Simulation summary

Cd3SnS2TeSe (space group Pmm2, #25) | HSE06 hybrid DFT (remark: doubtful: it includes the strain energy of another functional's geometry) | energy of mixing from Cd3SnS2Se2 and Cd3SnS2Te2 in the Pmm2 structure: 9.098 meV/atom